Simulation summary

Q: What does PBEsol on r2SCAN geometries give for Re substituting for Ni in amorphous Ni$_{50}$Zr$_{50}$ (average over sites) (remark: the same calculation in r2SCAN missed its lab check; a learned potential made the glass; only 1 site gave a value; sites were chosen for an easy hop of the host's atom)?
A: The vacancy-hop activation energy relative to Ni self-diffusion (migration barrier difference minus binding energy) is 0.29 eV.